Formula	Theory	Remark	Result
a-Si–C (20 at.% Si and 80 at.% C, ρ = 3.101 g/cm³)	r2SCAN+rVV10	a learned potential made the glass; the glass is under strong stress; this method failed its lab check; its conductivities tend to be low	Allen-Feldman thermal conductivity (600 K) 1.98 W/(m K)
a-As₂₈Ge₈S₅Se₅₉	r2SCAN+rVV10	a learned potential made the glass; this method failed its lab check; its conductivities tend to be low	Allen-Feldman thermal conductivity (100 K) 0.131 W/(m K); Allen-Feldman thermal conductivity (150 K) 0.139 W/(m K); Allen-Feldman thermal conductivity (200 K) 0.143 W/(m K); Allen-Feldman thermal conductivity (250 K) 0.144 W/(m K); Allen-Feldman thermal conductivity (400 K) 0.147 W/(m K); Allen-Feldman thermal conductivity (500 K) 0.147 W/(m K)
a-Se₉₅Sn₅	r2SCAN+rVV10	a learned potential made the glass; this method failed its lab check; its conductivities tend to be low	Allen-Feldman thermal conductivity (100 K) 0.120 W/(m K); Allen-Feldman thermal conductivity (150 K) 0.125 W/(m K); Allen-Feldman thermal conductivity (200 K) 0.128 W/(m K); Allen-Feldman thermal conductivity (250 K) 0.129 W/(m K); Allen-Feldman thermal conductivity (400 K) 0.130 W/(m K); Allen-Feldman thermal conductivity (500 K) 0.130 W/(m K)
a-In₀.₈Ga₀.₂O₁.₅	r2SCAN+rVV10	a learned potential made the glass; this method failed its lab check; its conductivities tend to be low	Allen-Feldman thermal conductivity (100 K) 0.450 W/(m K); Allen-Feldman thermal conductivity (150 K) 0.588 W/(m K); Allen-Feldman thermal conductivity (200 K) 0.683 W/(m K); Allen-Feldman thermal conductivity (250 K) 0.747 W/(m K); Allen-Feldman thermal conductivity (400 K) 0.844 W/(m K); Allen-Feldman thermal conductivity (500 K) 0.873 W/(m K)
amorphous C60H40 at 1.812 g/cm³	r2SCAN+rVV10	a learned potential made the glass; this method failed its lab check; its conductivities tend to be low	Allen-Feldman thermal conductivity (600 K) 1.40 W/(m K)
amorphous Sb20Ag15As15Se50	r2SCAN+rVV10	a learned potential made the glass; this method failed its lab check; its conductivities tend to be low	Allen-Feldman thermal conductivity (100 K) 0.159 W/(m K); Allen-Feldman thermal conductivity (150 K) 0.168 W/(m K); Allen-Feldman thermal conductivity (200 K) 0.172 W/(m K); Allen-Feldman thermal conductivity (250 K) 0.174 W/(m K); Allen-Feldman thermal conductivity (400 K) 0.176 W/(m K); Allen-Feldman thermal conductivity (500 K) 0.176 W/(m K)
amorphous Ta61Al19Nb12Si8 oxide	r2SCAN+rVV10	a learned potential made the glass; this method failed its lab check; its conductivities tend to be low	Allen-Feldman thermal conductivity (100 K) 0.338 W/(m K); Allen-Feldman thermal conductivity (150 K) 0.460 W/(m K); Allen-Feldman thermal conductivity (200 K) 0.548 W/(m K); Allen-Feldman thermal conductivity (250 K) 0.613 W/(m K); Allen-Feldman thermal conductivity (400 K) 0.730 W/(m K); Allen-Feldman thermal conductivity (500 K) 0.771 W/(m K)
a-Hf₀.₅₄Sc₀.₂₅La₀.₂₁O₁.₇₇	r2SCAN+rVV10	a learned potential made the glass; this method failed its lab check; its conductivities tend to be low	Allen-Feldman thermal conductivity (100 K) 0.412 W/(m K); Allen-Feldman thermal conductivity (150 K) 0.568 W/(m K); Allen-Feldman thermal conductivity (200 K) 0.683 W/(m K); Allen-Feldman thermal conductivity (250 K) 0.764 W/(m K); Allen-Feldman thermal conductivity (400 K) 0.889 W/(m K); Allen-Feldman thermal conductivity (500 K) 0.926 W/(m K)